Calculations on TiAl2 (Cmmm) (+2.25% uniaxial strain along [001], other dimensions held) with WC yield a D(E) averaged from about 0.2 eV below to about 0.2 eV above EF of 0.446 states/eV per atom.
With LAK, we obtain for InB4N5 (R3m) a D(E) averaged from about 0.2 eV below to about 0.2 eV above EF of 0.164 states/eV per atom.